Calculated properties

MS-B86bl run on ScNb4Fe5 (P4/mmm) finished: N(E) within ~0.2 eV of EF = 0.656 states/eV per atom, electron spin polarization in an energy window around EF = 56.55 %, largest local magnetic moment (spin contribution) = 1.541 μ_B
SOGGA run on C16H12N8Se2 (P-1), at 4.5 GPa finished: hole effective mass (harmonic mean over directions) = 2.346 m₀
optB88-vdW run on 211 MAX phase Ta2AlC finished: volume = 14 Å^3/atom
PET-OMat-S (machine-learned potential) run on PtZnPb2O6 (R3) finished: lowest ω_opt(Γ) (< 0 if imaginary) = 75.27 cm-1